Computed values

formula; system; theory; closest carbon–boron distance, charge state +1 [angstrom]; magnitude of the C displacement from its lattice site for defect charge +1 [angstrom]; closest carbon–boron distance, charge state 0 [angstrom]; magnitude of the C displacement from its lattice site for defect charge 0 [angstrom]
h-boron nitride; substitutional C on the N site; HSE06; 1.54; 0.01; 1.51; 0.01